Calculated properties

Within SevenNet-l3i5 (machine-learned potential), hexagonal Cu3 S2 Se1 in No. 187 is found to have a volume per atom of 18.1 Å³/atom.